According to PBEsol+DMFT, Sr₂FePbO₆ (I4/m) (remark: not the ground state) has a largest lasting magnetic moment of any d shell in the paramagnetic regime of 3.517 μB and a highest instantaneous on-site magnetic moment of the d electrons of 3.709 μB.
According to hybrid DFT (HSE06), HfTa₃Si₂C₆ (P3m1) has a calculated band gap Eg of 0.00 eV.
According to DFT-PBEsol, K₄AuI₂Cl (Imma) has a hole effective mass (harmonic mean over directions) of 1.881 mₑ and a relative energy vs. P1̄ ordering of -6.674 meV atom⁻¹.
According to rVV10, C28H22O2S4 (P21/c) (at 2 GPa) has a lowest optical-branch frequency at the BZ center (negative for an imaginary mode) of 15.00 cm^-1.
According to DFT (r2SCAN), BaGe₃O₄ (P6̄2c) has an enthalpy of formation of -1.84 eV per atom.
At the DFT (r2SCAN) level, Hf₃In₂ (R3̄m) (under an applied pressure of 0.5 GPa) shows an a of 4.937 angstrom, a c of 15.28 angstrom, a theoretical density of 11.82 g/cm³, a mean NN distance of 2.958 angstrom, a shortest bond length from In to its first coordination sphere of 2.883 angstrom and a largest In–ligand distance in the first coordination shell of 3.606 angstrom.
According to OFR2, ordered Al₀.₂₅Ga₀.₇₅SnS (Pm) (under an applied pressure of 4.5 GPa) (remark: doubtful: the cells may differ in a second way, such as a distortion that only some of them made, so their differences needn't come from the stated change) has a DOS within ~0.4 eV of EF of 0.269 states/eV per atom.
According to DFT-PBEsol, Ni₂Pd₈Ga (C2/m) (ferromagnetic (110) planes stacked antiferromagnetically) has a DOS within ~0.4 eV of EF of 1.431 states/eV per atom, a maximum site-projected spin moment of 0.534 μB and a total energy relative to the FM-initialised calculation of 46.10 meV per Ni atom.
According to CHGNet 0.3.0+D3(BJ) (machine-learned potential), W2Mo2S2Te5Se (Cm) (+1.5% biaxial strain in the (001) plane) has a V/N of 22.5 Å3/atom.
According to DFT (LDA), LiLuS₂ (R3̄m) (-1.5% equibiaxial strain in (0001)) has a hole effective mass (harmonic mean over directions) of 0.557 mₑ, an energy difference ΔE with respect to the unstrained lattice of 4.616 meV atom⁻¹ and an average in-plane stress (tensile positive) of -2.452 GPa.
According to LAK, xenon (Fmmm) has a calculated band gap Eg of 6.40 eV. Measurements on Xe (solid) find a band gap of 9.3 eV (direct).
At the DFT (r2SCAN) level, CoP2O6 (P-31m) (remark: not the ground state) shows a magnetization M of 0.33 Bohr magnetons per atom.